DFT results

At the B3LYP-D4/C-PCM level, the first saddle point along the reaction coordinate for Si–O cleavage by NH$_{2}$O⁻ in water (SiO$_{2}$ modeled as a Si(OSiH$_{3}$)$_{2}$(OH)-OSiH$_{3}$ cluster) (3 further explicit waters, etchant at 1 mol/L, associative path; at this point: Si-O forms and 2 H transfers) shows a Si-O distance (bond to the leaving group) of 1.696 Å, a magnitude of the imaginary frequency of 166 cm-1, a Si-O distance (forming bond) of 2.235 Å and an angle between the forming bond and the bond to the leaving group of 176 degrees.